Calculations on KNdS2(10-14) [R-3m] with a Zn(0001) [P6_3/mmc] overlayer with r²SCAN+rVV10 yield a shortest distance across of 2.40 Å and an interface dipole of 1.16 eV.
Calculations on WSi2(001) [I4/mmm] with an AuSn(10-11) [P6_3/mmc] overlayer with r²SCAN+rVV10 yield a work of separation of 2.15 J/m², a shortest distance across of 2.51 Å and a contact potential of 0.02 eV.